The point defect Gd_Sn in inverse spinel SnZn₂O₄ [P4₁22, #91] was studied in r2SCAN, where its minimum Gd–O interatomic distance in charge state +1 equals 2.18 Å, its distance of the Gd atom from the lattice site, charge +1 equals 0.30 Å, its minimum Gd–O interatomic distance in charge state 0 equals 2.17 Å, its distance of the Gd atom from the lattice site, charge 0 equals 0.13 Å, its minimum Gd–O interatomic distance in charge state -1 equals 2.18 Å and its distance of the Gd atom from the lattice site, charge -1 equals 0.15 Å.
Within HSE06, the point defect Gd_Ti in cubic perovskite TiSrO₃ is found to have a minimum Gd–O interatomic distance in charge state +1 of 2.16 Å, a distance of the Gd atom from the lattice site, charge +1 of 0.19 Å, a minimum Gd–O interatomic distance in charge state -1 of 2.17 Å and a distance of the Gd atom from the lattice site, charge -1 of 0.00 Å.